Q: What does r2SCAN+rVV10 give for the reaction O-W(NtBu)2(NMe2)* + H2O + H2O → O-W(NtBu)2(OH)* + HNMe2 + H2O (co-reactant's ligand exchange; following O-H* + W(NtBu)2(NMe2)2 → O-W(NtBu)2(NMe2)* + HNMe2; the grafted W is bonded to one O of the surface) on α-cristobalite SiO2(101) with 4.9 single silanols per nm² (1.63 nm² cell) (remark: charges from the smooth valence density)?
A: The effective Bader charge at the TS geometry of the W atom taking part in the reaction is 2.59 e and the effective Bader charge at the TS geometry of the N atom taking part in the reaction is -1.23 e.